compound & space group & system & theory & theoretical widest gap near the Fermi level [eV] & theoretical gap between filled and empty levels [eV] \\
\hline
CrGaO3 & R3c & neutral Cr vacancy, 40-atom cell & PBEsol & 1.153 & 0.000 \\